Computed values

[HSE06] Yb₂CoNi₃Si₄ in No. 21 (remark: doubtful: it includes the strain energy of another functional's geometry): enthalpy of mixing ΔH_mix from the I4/mmm end members YbNi₂Si₂ and YbCo₂Si₂ = -39.66 meV atom⁻¹
[AM05] YbCoNiSi2 in F222 (remark: doubtful: it includes the strain energy of another functional's geometry): enthalpy of mixing ΔH_mix from the I4/mmm end members YbNi₂Si₂ and YbCo₂Si₂ = 18.74 meV atom⁻¹